First-principles data

1. Sc3Hf5P8 (space group R-3m): HSE06 heat of formation -1.53 eV atom⁻¹
2. SnZrBr6 (space group R-3): PET-OMat-S (machine-learned potential) heat of formation -1.31 eV atom⁻¹
3. WTi2O6 (space group P-31m): r2SCAN heat of formation -2.82 eV atom⁻¹
4. GaSBr (space group Pmn2_1), freestanding sheet, thickness 1 layer: PBEsol+D3(BJ) (remark: doubtful: it includes the strain energy of another functional's geometry) heat of formation -0.86 eV atom⁻¹